The (211) surface of Cu2O in Pn-3m was studied in r²SCAN+rVV10 (remark: may be polar), where its surface energy σ equals 1.3 J/m2.